DFT results

A 2D form of BiSb3SeTe5 [Cm] (thickness 1 layer) was studied in HSE06, where its computed band gap E_g equals 1.04 eV. Within PET-OMAD-S (machine-learned potential), a V_In (q = 0) center (next to 3 As and 1 Sb) in In2GaAsSb2 [P3m1] (24-atom host supercell, chemical potentials taken from the elemental phases) is found to have a ΔE_f of 2.75 eV. A V_In (q = 0) center (next to 1 As and 3 P) in ordered InP0.5As0.5 [R3m] (28-atom host supercell, chemical potentials taken from the elemental phases) was studied in PBE+D3(BJ) (remark: doubtful: it includes the strain energy of another functional's geometry), where its ΔE_f equals 4.23 eV. Al5CuW2 [P4/mmm] was studied in r2SCAN, where its density of states N(E) averaged over approximately E_F ± 0.4 eV equals 0.115 states/eV per atom. YP [Fm-3m] was studied in PBE, where its density of states N(E) averaged over approximately E_F ± 0.2 eV equals 0.108 states/eV per atom. Within PBEsol, CoSe [P63/mmc] is found to have an enthalpy of formation of -0.21 eV atom⁻¹. Experiment gives it a formation enthalpy of -14.6 kcal/mol (298 K). A C_Ge center (site 3 of 3) in ordered Ge0.375Si0.625 [R3m] (on 1 of 12 sublattice sites) was studied in PBEsol, where its substitution energy E_sub equals 1.70 eV. SbAsO5 [C2/c] was studied in SevenNet-l3i5 (machine-learned potential), where its enthalpy of formation equals -1.22 eV atom⁻¹. Within RPBE, a slab model of the (010) surface of NiPdSi2 (approximately 11 Å thick, indexed in the ordered unit cell, with Ge on the outermost Si sites) is found to have a density of states N(E) averaged over approximately E_F ± 0.2 eV of 0.480 states/eV per atom. Within optB88-vdW, a Cd_Zn center in hcp Zn [P6_3/mmc] (on 1 of 36 sublattice sites) (remark: doubtful: it includes the strain energy of another functional's geometry) is found to have a substitution energy E_sub of 1.47 eV. Within PBE, MnCoSrBaO5 [Pmmm] is found to have a density of states N(E) averaged over approximately E_F ± 0.4 eV of 0.444 states/eV per atom, a spin polarization near E_F of -56.83 %, a highest spin magnetic moment among all atomic sites of 3.095 Bohr magnetons and an E_mix (ref. Sr2CoMnO5 and Ba2CoMnO5, both P4/mmm) of 6.851 meV/atom. Cs2Mg2Br3I3 [Pm] was studied in r2SCAN+D4 (remark: doubtful: it includes the strain energy of another functional's geometry), where its enthalpy of formation equals -1.87 eV atom⁻¹. The (11-20) surface of Zn5S3Se2 [R3m] (7.9 Å film) was studied in PBE, where its E_vac − E_VBM equals 5.97 eV. Within HSE06, ZrSiN2O [Cc] is found to have a computed band gap E_g of 4.64 eV. a (11-20)-oriented Li3As surface [P6/mmm] (film 9.0 angstroms in thickness) was studied in PBEsol (remark: doubtful: it includes the strain energy of another functional's geometry), where its surface energy γ equals 0.53 J/m². Within PBEsol, Cd2MgZnS3Te [Pm] is found to have a harmonic mean of the directional hole effective masses of 0.314 mₑ, a Voigt–Reuss–Hill shear modulus of 18.14 GPa, a Hill Young's modulus E_H of 49.13 GPa, a highest phonon frequency at q = 0 for the cell used in the calculation of 331.3 1/cm, an E_mix (ref. Cd2Zn2S3Te and Cd2Mg2S3Te, both Pm) of -22.14 meV/atom and a ν_VRH of 0.354. AgNaK4Cl6 [Cmmm] was studied in PBE (remark: doubtful), where its harmonic mean of the directional hole effective masses equals 1.892 mₑ. A 2D form of BiSbSeTe2 [R3m] (2-layer-thick film) was studied in rev-vdW-DF2 (remark: doubtful), where its E_vac − E_VBM equals 5.13 eV. A Sn_Si center in CoSi2 [I4/mmm] (-1.2% biaxial strain in the (001) plane, 1/16 doping) was studied in PBE, where its substitution energy E_sub equals 1.86 eV. Al4GaAs3Sb2 [R3m] was studied in MACE-MPA-0 (machine-learned potential), where its enthalpy of formation equals -0.30 eV atom⁻¹. a (010)-oriented AlGaIn2P4 surface [Cm] (film 4.0 angstroms in thickness) was studied in r2SCAN, where its nearest-neighbor distance averaged over all atoms equals 2.344 Å, its distance between the top and bottom atomic planes of the slab equals 2.669 Å and its minimum interatomic distance equals 2.282 Å. An In_Al (q = 0) center in ordered In0.5Al0.5Sb [P-4m2] (32-atom host supercell, chemical potentials taken from the elemental phases) was studied in MACE-MPA-0 (machine-learned potential), where its ΔE_f equals 0.10 eV. A 2D form of ordered InBr0.5I0.5 [Amm2] (3-layer-thick film) was studied in rVV10 (remark: doubtful), where its E_vac − E_VBM equals 4.77 eV. PtCo2MnFe4 [P4/mmm] was studied in r2SCAN, where its density of states N(E) averaged over approximately E_F ± 0.4 eV equals 0.523 states/eV per atom, its spin polarization near E_F equals -39.37 % and its highest spin magnetic moment among all atomic sites equals 3.100 Bohr magnetons.